wurtzite GaN in P6$_3$mc, #186, Cd incorporated on the Ga sublattice complexed with F at an interstitial site, charge -1, spin 1/2, about C1 symmetry, nucleus: Ga with 4 N at 1.88 to 1.95 Å, 1.88 Å from the atom with the most spin; HSE06 (remark: the isotropic part lacks core polarization); A$_{iso}$(⁶⁹Ga) -119 MHz; b(⁶⁹Ga) (axial hf term, A∥ = a + 2b) 6.03 MHz